* monoclinic Ga1 Te3 Tm4 (P2/c, monoclinic): PBEsol B_0 65 GPa
* Li2MgBr4 (I4/mmm): DD-r²SCANH with spin-orbit coupling theoretical band-gap energy 6.53 eV
* hexagonal Co3 Ir2 Rh1 (P-62m, hexagonal): r²SCAN net magnetic moment μ 1.30 μ_B/atom
* BaSr3Te2Se2 (P4/nmm), (001) surface: r²SCAN+rVV10 γ_surf 0.41 J/m2
* Y2Mg7OsAu8Sn9 (Imm2): PBEsol B_0 81 GPa
* tetragonal LiAlTe2 (lithium aluminum telluride) (I-42d, tetragonal): HSE06 theoretical smallest direct gap 3.08 eV
* trigonal Au3 Ir1 Pd8 Sb12 (P-31m, trigonal), (10-10) facet: r²SCAN vacuum work function 4.68 eV
* MnAl2B (Pmmn): r²SCAN maximum local moment m_max 2.19 Bohr magnetons, spontaneous magnetization 0.00 T, absolute value of the spin polarization at E_F 0.00 %, min(E_non-FM) − E_FM -60 meV per magnetic atom
* orthorhombic BeSiN2 (beryllium silicon nitride) (Pmc2_1, orthorhombic): HSE06 theoretical smallest direct gap 7.02 eV, calculated density 3.28 g/cm^3, energy above the convex hull of competing phases -127 meV atom⁻¹; vs expt.: BeSiN2 (wurtzite, P63mc): density = 3.24 g/cm³ (X-ray density)
* monoclinic B3 Nb1 O6 (Pm, monoclinic): r²SCAN volume per atom 12.7 Å3/atom
* cubic C4 Hf3 Sc1 (Pm-3m, cubic), (100) facet: r²SCAN (remark: on the ScHfC2 side of (100), N next to Hf, H to C and Hf) dissociation barrier of adsorbed NH3 (r2SCAN) 0.73 eV, transition-state (TS) energy for NH3 splitting at the r2SCAN level -0.16 eV
* trigonal Ca2 F6 Pb1 (P-3m1, trigonal): r²SCAN+rVV10 net magnetic moment μ 0.00 μ_B/atom